Simulation summary

At the HSEsol level, LiAgAl2S4 [I-4] shows a lowest optical phonon at the zone centre (negative if imaginary) of 70.26 cm⁻¹. According to MVS, LuWN3 [R3c] has a mean electron effective mass of 0.57 m_e. At the rVV10 level, Ni2In2SnSb [P-4m2] shows a density of states within about 0.2 eV of the Fermi level of 0.493 states/eV per atom. At the DD-RSH-CAM level, KAuS [Cmcm] shows a calculated smallest direct gap of 4.157 eV. According to AM05, Cd4SrO5 [I4/m] has a hole mass (harmonic mean over directions) of 1.227 m_e. At the PBEsol level, TlAsSe2 [R3m] (remark: without LO-TO splitting) shows a highest zone-center phonon frequency of 205 cm-1. According to PBEsol, YVN2 [P63/mmc] (remark: without LO-TO splitting) has a highest zone-center phonon frequency of 696 cm-1. At the r2SCAN level, Ti3WNi2 [P4/mmm] shows a formation energy of -0.23 eV/atom. According to PBEsol, SrLa [P-6m2] (using the CaLa cell parameters) has a resistivity times mean free path, ρλ (in the basal plane) of 15.27 10⁻¹⁶ Ω m² and a resistivity times mean free path, ρλ (along c) of 12.20 10⁻¹⁶ Ω m². According to r2SCAN, RbLa2TlSe4 [P-6m2] (on the lattice of RbY2TlSe4) has a mean distance to the nearest neighbour of 3.043 Å and a mean distance from the La site to its 6 nearest neighbours of 2.961 Å. At the PBEsol level, Fe3PtMn2 [Cmmm] (remark: doubtful) shows a volume of 11.4 Å³/atom. At the PBEsol level, Pb2SnS2Te [P-3m1] shows a lowest optical phonon at the zone centre (negative if imaginary) of 17.57 cm⁻¹.